Computed values

rVV10 run on C22H12N2O2S (P-1), at 2 GPa (remark: doubtful) finished: electron band mass = 4.10 m₀
SCAN run on CaSnC2O6 (R-3), +1.5% biaxial strain in the (0001) plane (remark: doubtful) finished: electron band mass = 1.23 m₀
HSE06+D3 run on osmium tetroxide (OsO4) (I-42m), under 4 GPa finished: electron band mass = 1.58 m₀
vdW-DF3-opt1 run on Mg3In2P4 (C2/c), under 6 GPa finished: electron band mass = 0.35 m₀
HSE run on calcium hexafluorosilicate (CaSiF6) (R-3) (remark: doubtful: it relaxed to a cell whose proportions differ from the given one's by over 8%) finished: electron band mass = 0.61 m₀
HLE17 run on MgSb2O6 (P-421m) finished: electron band mass = 0.24 m₀
r²SCAN run on Li2BiSbS2Cl4 (Amm2) finished: electron band mass = 0.40 m₀
r2SCAN+rVV10 run on Ca2CrO3Br (P4/nmm) (remark: not the ground state) finished: electron band mass = 2.00 m₀
r2SCAN+D3(BJ) run on hexachlorobenzene (C6Cl6) (P2_1/c), +0.5% (100) biaxial strain finished: electron band mass = 0.81 m₀
GLLB-SC run on C16H11IO (P1), under 2 GPa finished: electron band mass = 2.50 m₀
r²SCAN run on PbZn4Se5 (I-4m2) finished: electron band mass = 0.52 m₀
optB88-vdW run on NaKIn2O2 (Cm) finished: electron band mass = 0.39 m₀